Computed values

At the TASK on r2SCAN+rVV10 geometries level, (001)-oriented polar orthorhombic HfO2 (space group Pca2_1) between short-circuited titanium-terminated TiN(111) electrodes (monodomain film of 6 cation layers, rocksalt TiN electrodes strained to the film lattice, sharp interfaces, P relative to cubic fluorite) (remark: not checked against measurements; the film is so thin that its interfaces distort its middle) shows an out-of-plane electric field in the film (negative if it opposes the polarization) of 0.6 MV/cm.
At the LAK on r2SCAN geometries level, an O atom (bonded to 1 In, 1 Ga and 1 Zn; 2.79 Å from the defect) at an O vacancy holding one H (charge +1; as H on metal; the missing O was bonded to 3 In and 1 Ga; nearest metals Ga at 1.9 Å, In at 2.2 Å, In at 2.4 Å, In at 2.6 Å and Zn at 3.3 Å) in amorphous InGaZnO4 of low density (5.53 g/cm³) (remark: such values missed their lab check; a learned potential made the glass; includes a lasting rearrangement of the glass; the sign means little, as η is near 1) shows a quadrupole coupling C_Q of ¹⁷O of -4.62 MHz.
According to BEEF-vdW on rev-vdW-DF2 geometries, an ordered monolayer of the phosphonic acid C12H11O3P (R-PO(OH)2 → RPO3H* + ½ H2, R = biphenyl-4-yl) on adsorbate-free Cu(100) surface (molecules packed at 3.94 per nm², 2 to a cell) (remark: this kind of calculation missed its lab check; such changes were mostly too negative) has a change in work function on coating of -1.54 eV.
According to HSE06, O_i in monoclinic HfO2 (charge +1, spin 1/2, about C1 symmetry, nucleus: Hf with 7 O at 2.05 to 2.26 Å, 3.22 Å from the atom with the most spin) (remark: the isotropic part lacks core polarization) has an isotropic ¹⁷⁷Hf hyperfine coupling a of -5.72 MHz and an axial ¹⁷⁷Hf hyperfine coupling b (A∥ = a + 2b) of 0.38 MHz.